Calculated properties

Task: estimate the hybrid DFT (HSE06) result for HgGa₄Sb₄Te in R3m, no. 160 (under uniaxial strain of +2% in the [11-20] direction).
Answer: calculated bandgap 0.38 eV

Q: What does optB88-vdW give for V₃Mo₅ in P4/mmm, no. 123 (under 16 GPa pressure) (remark: doubtful: the average over energy may be far from the value at the Fermi level itself, and can even change the other way)?
A: The density of states within about 0.2 eV of the Fermi energy is 0.543 states/eV per atom.

Q: What does SevenNet-0 (machine-learned potential) give for Ag2HgSiS3Se in Cm?
A: The enthalpy of formation is -0.31 eV atom⁻¹.

Q: What does HISS give for PtCuZn in I4mm, no. 107?
A: The calculated bandgap is 0.00 eV.

Q: What does PET-MAD-S 1.6+D3(BJ) (machine-learned potential) give for Al₈P₄As₃Sb in P3m1, no. 156?
A: The enthalpy of formation is -0.57 eV atom⁻¹.

Q: What does hybrid DFT (HSE06) give for BeZn₄SeTe₄ in Imm2, no. 44 (+1.5% (001) biaxial strain, out-of-plane dimension fixed)?
A: The calculated direct gap Eg,dir is 2.258 eV.

Q: What does DD-RSH-CAM give for ordered Mg₀.₅Zn₀.₅Se in P3m1, no. 156?
A: The calculated bandgap is 3.30 eV.

Q: What does DFT (r2SCAN) give for LaTe2 in C2/m (remark: without LO-TO splitting)?
A: The highest optical phonon frequency at Γ is 152 cm-1.

Q: What does hybrid DFT (HSE06) give for Au₂B in P6₃/mmc, no. 194?
A: The lowest zone-center optical phonon frequency (negative if imaginary) is 41.25 cm-1.

Q: What does HSE12s+SOC give for CaYAgTe₃ in Cmcm, no. 63?
A: The calculated bandgap is 1.12 eV.

Q: What does DFT (r2SCAN) give for ScHfN in P3m1, no. 156?
A: The density of states within about 0.2 eV of the Fermi energy is 0.672 states/eV per atom, the average Fermi velocity is 2.935 10⁵ m/s, the free-carrier plasma energy averaged over all directions is 3.354 eV, the unscreened plasma energy in the basal plane is 3.715 eV, the intraband plasma frequency ωp (E ∥ c) is 2.479 eV and the product of resistivity and electron mean free path, averaged over directions is 14.72 10⁻¹⁶ Ω m².

Task: estimate the PET-OMAD-S (machine-learned potential) result for Ti2Al in P63/mmc.
Answer: shear modulus (VRH average) 59.26 GPa, Young's modulus E in the Hill approximation 149.9 GPa, second-order elastic constant C11 193.2 GPa, second-order elastic constant C12 100.5 GPa, second-order elastic constant C13 38.07 GPa and second-order elastic constant C33 219.4 GPa